Computed values

crystal & symmetry & case & functional & shear modulus of elasticity [GPa] & Young's modulus E [GPa] \\
\hline
Co$_2$CuO$_4$ spinel & - & - & DFT (PBE) & 52 & 145 \\
alpha-AlCaF$_5$ & - & - & DFT (r2SCAN) & 40 & 105 \\
Cl$_6$Cu$_2$Pt & C2/m & - & r2SCAN+rVV10 & 12 & 31 \\
CeCl2F & C2/c & - & DFT (r2SCAN) & 20 & 53 \\
GeTeZr & Pnma & - & DFT (r2SCAN) & 67 & 164 \\
ScSbTe & P4/nmm & no spin & DFT (r2SCAN) & 32 & 84 \\
F$_6$LiNb & R$\bar{3}$ & - & DFT (r2SCAN) & 19 & 37 \\
HgSe$_4$Zr$_5$ & R3m & - & DFT (r2SCAN) & 61 & 155 \\
Na$_2$S$_2$Zn & Ibam & - & DFT (PBE) & 13.5 & 35 \\
BaF$_8$Y$_2$ & C2/m & - & r2SCAN+rVV10 & 39 & 104 \\
HgO$_3$Ti & R$\bar{3}$c & - & DFT (r2SCAN) & 87 & 229 \\
MnO$_6$Ti$_2$Zn & R3 & - & DFT (r2SCAN) & 76 & 199 \\
B$_3$C$_2$N$_3$ & R3m & - & DFT (PBE) & 406 & 899 \\
Ta3NiB4H & Pmmm & - & DFT (r2SCAN) & 170 & 428 \\
B$_4$NiSc & Cmmm & - & DFT (PBE) & 146 & 355 \\
Os3Si4As3 & Im-3m & - & r2SCAN+rVV10 & 136 & 333 \\